Computed values

Ti2Sn (P6_3/mmc, hexagonal), +3% [11-20] uniaxial strain, lateral dimensions fixed / HISS / E(ε) − E(0): 12.17 meV atom⁻¹ / σ (uniaxial, tension positive): 7.020 GPa
TiV2Fe (Immm) / MACE-MPA-0 (machine-learned potential) / bulk elastic modulus: 170 GPa
Ir3RuO8 (Immm, orthorhombic), uniaxial strain ∥ [100]: +2% / r2SCAN meta-GGA / maximum first-shell Ru–neighbour separation r_max: 2.001 Å / average Poisson strain: -0.636 %
Mn3Sb (Cmcm, orthorhombic) / MACE-MPA-0 (machine-learned potential) / volume per atom: 14.6 Å³ per atom
Ti2VPtN (P4/mmm, tetragonal), -1.5% equibiaxial strain in (110) / OFR2 / volume per atom: 12.7 Å³ per atom
Hf2SnS4Te2 (P3m1, trigonal), -0.8% equibiaxial strain in (0001) / HSE06+D3(BJ) / calculated electronic band gap: 0.00 eV
Y3Tl (Pm-3m, cubic), -1.5% equibiaxial strain in (111) / DFT-LDA / mean density of states in a window of roughly ±0.2 eV centred on EF: 1.451 states/eV per atom / average Fermi velocity: 2.302 10⁵ m/s / E(ε) − E(0): 4.196 meV atom⁻¹ / mean biaxial stress (tension positive): -1.814 GPa
NiOBr (Pmmn) / r2SCAN meta-GGA (remark: doubtful: it includes the strain energy of another functional's geometry) / E_f: -0.80 eV/atom